formula, system, functional, remark, area-specific resistance [fΩ m²], electron reflection coefficient R (mean) [%], Landauer conductance divided by cross-sectional area [×10¹⁵ S/m²]
(10-16)[1-210] symmetric tilt GB in hcp Ti, -, r²SCAN + Landauer transport, this method missed its lab check, 2.23, 60.2, 0.2706
Σ19 (32-50) twin boundary in WC-type TaN, -, r²SCAN + Landauer transport, "this method missed its lab check on pure metals' clean boundaries; a lower structure may exist; sensitive to the cell, as the crystal has few channels", 979, 97.1, 0.0009918
Pd3Si-terminated Fe2P-type Pd2Si(0001) / 7 atomic planes of Ta-terminated rock-salt TaN(111) / Pd3Si-terminated Fe2P-type Pd2Si(0001) junction, "lowest layer named first, shared in-plane supercell holding 1:4:1 surface cells, peak strain 2.7%, angle between close-packed rows across the lower interface 9°, across the upper 9°, metal on both sides oriented alike", r²SCAN + Landauer transport, this method missed its lab check on sharp joins of pure metals; an idealized interface; a layer is distorted or partly rebuilt; may not be converged; a lower structure may exist, 5.06, 71.0, 0.1404
L10 TiAl(101) / 7 atomic planes of N-terminated rock-salt TiN(111) / L10 TiAl(101) junction, "stacked bottom to top, 2:4:2 surface unit cells, max. strain 4%, parallel close-packed directions, aligned electrodes", LDA + Landauer transport, the same calculation in r2SCAN missed its lab check on sharp joins of pure metals; an idealized interface; its magnetic state is unsure, 2.07, 64.4, 0.3115